## TaNbC [P3m1, trigonal], +3% equibiaxial strain in (11-20), other strain components zero
DFT (PBEsol) results
remark: doubtful
mean Fermi velocity: 2.660 10⁵ m/s